Computed values

When a free-standing 2D crystal of molybdenum trioxide (MoO₃) (under an in-plane biaxial strain of -0.8%) is calculated with DFT (PBE), the theoretical minimum direct band gap is 2.649 eV.